Simulation summary

With r2SCAN+U, we obtain for WLiO3 (Cc) (remark: the magnetic order is undecided) a net spin moment of 0.2 μ_B/atom. Calculations on Sc2Mg2Te5 (C2/m) with r2SCAN+rVV10 yield a calculated band-gap energy of 0.8 eV.